When the (10-10) surface of Ti2VCN2 in P-3m1 (10.4 Å film) is calculated with PET-OMAD-S (machine-learned potential), the surface energy per unit area is 3.08 J m⁻².

We ran WC on the (101) surface of phi-AgIn2 in I4/mcm (4.5 Å film) (remark: doubtful: it includes the strain energy of another functional's geometry) and found that its surface energy per unit area is 0.76 J m⁻².

When the (11-20) surface of MgZnSSe in P3m1 (4.0 Å film) is calculated with PBEsol, the surface energy per unit area is 0.40 J m⁻².

We ran WC on the MoGeSi(110) surface in I4mm (9.1 Å film) (remark: doubtful: it includes the strain energy of another functional's geometry) and found that its surface energy per unit area is 2.12 J m⁻².

We ran rSCAN on the W3Ge2Si4(001) surface in C2/m (9.0 Å film) (remark: doubtful: it includes the strain energy of another functional's geometry) and found that its surface energy per unit area is 2.74 J m⁻².

We ran MACE-MPA-0 (machine-learned potential) on the (11-20) surface of millerite (NiS) (9.4 Å film) and found that its surface energy per unit area is 0.50 J m⁻².

When the InAlNSb(11-20) surface in P3m1 (3.9 Å film) is calculated with WC, the surface energy per unit area is 0.31 J m⁻².

When the chalcopyrite MgSiN2(110) surface (9.8 Å film) is calculated with MACE-MPA-0 (machine-learned potential), the surface energy per unit area is 2.26 J m⁻².

We ran PBE on the rutile VO2(100) surface (4.5 Å film) (remark: doubtful: it includes the strain energy of another functional's geometry) and found that its surface energy per unit area is 0.62 J m⁻².

We ran r2SCAN on the FeCu4Al5(101) surface in P4/mmm (5.7 Å film) (remark: doubtful: it includes the strain energy of another functional's geometry) and found that its surface energy per unit area is 1.89 J m⁻².

We ran LDA on the (111) surface of cubic Ag2O in Pn-3m (8.1 Å film) (remark: doubtful: it includes the strain energy of another functional's geometry) and found that its surface energy per unit area is 0.74 J m⁻².

We ran PBEsol on the CaSb2(100) surface in Cmcm (6.8 Å film) and found that its surface energy per unit area is 0.79 J m⁻².

We ran LDA on the ordered Hf0.5Zr0.5O2(110) surface in I4_1/a (3.5 Å film) and found that its surface energy per unit area is 1.21 J m⁻².

When the (11-20) surface of GaInAsSb in P3m1 (4.3 Å film) is calculated with PBE (remark: doubtful: it includes the strain energy of another functional's geometry), the surface energy per unit area is 0.35 J m⁻².

When the alpha-cristobalite-like CO2(100) surface (10.2 Å film) is calculated with PBE, the surface energy per unit area is -0.76 J m⁻².

When the ScNbSiGe(010) surface in Pmc2_1 (15.5 Å film) is calculated with MACE-MPA-0 (machine-learned potential), the surface energy per unit area is 1.80 J m⁻².

We ran LDA on the ordered Mg0.5Cd0.5Ag(110) surface in Fm-3m (9.3 Å film) and found that its surface energy per unit area is 1.21 J m⁻².

When the (010) surface of Si4CGe3 in Cm (9.2 Å film) is calculated with PBEsol (remark: doubtful: it includes the strain energy of another functional's geometry), the surface energy per unit area is 0.94 J m⁻².

We ran SevenNet-l3i5 (machine-learned potential) on the (11-20) surface of 4H-ZnS in P63mc (5.7 Å film) and found that its surface energy per unit area is 0.44 J m⁻².

When the AgNiAl(110) surface in I4mm (10.6 Å film) is calculated with SevenNet-0 (machine-learned potential), the surface energy per unit area is 1.28 J m⁻².

We ran MACE-MPA-0 (machine-learned potential) on the (001) surface of LiMgN in Pnma (5.0 Å film) and found that its surface energy per unit area is 1.68 J m⁻².

When the AuCu3Sn4(10-10) surface in P-3m1 (7.2 Å film) is calculated with r2SCAN, the surface energy per unit area is 0.82 J m⁻².

We ran MACE-MPA-0 (machine-learned potential) on the zircon-type ZrSiO4(110) surface (7.0 Å film) and found that its surface energy per unit area is 1.11 J m⁻².

We ran PBE on the Ga3P2As(11-20) surface in P3m1 (5.8 Å film) (remark: doubtful: it includes the strain energy of another functional's geometry) and found that its surface energy per unit area is 0.69 J m⁻².

When the GaAlNAs(11-20) surface in P3m1 (7.0 Å film) is calculated with PBEsol, the surface energy per unit area is 0.11 J m⁻².

When the (110) surface of MoFeCuMg in P4mm (7.5 Å film) is calculated with PBEsol, the surface energy per unit area is 1.66 J m⁻².

When the (110) surface of FeCoNi2 in P4mm (5.2 Å film) is calculated with MEAM (force field), the surface energy per unit area is 2.08 J m⁻².

We ran PBEsol on the cubic GeTe(100) surface (18.0 Å film) (remark: doubtful: the cells may differ in a second way, such as a distortion that only some of them made, so their differences needn't come from the stated change) and found that its surface energy per unit area is 0.21 J m⁻².

When the (101) surface of Zr2Si in I4/mcm (6.2 Å film) is calculated with PBEsol, the surface energy per unit area is 2.19 J m⁻².

We ran PBEsol on the InAuNiSn(11-20) surface in P3m1 (6.2 Å film) and found that its surface energy per unit area is 1.04 J m⁻².

When the (110) surface of Ta2O5 in Cmmm (3.7 Å film) is calculated with SevenNet-l3i5+D3(BJ) (machine-learned potential), the surface energy per unit area is 0.74 J m⁻².

When the chalcopyrite ZnGeP2(110) surface (3.8 Å film) is calculated with PBEsol, the surface energy per unit area is 0.72 J m⁻².